## PdAsSe (space group P213), (100) surface, slab: large
BEEF-vdW, on RPBE's structures results
BEEF-vdW adsorption energy of OOH: 3.447 eV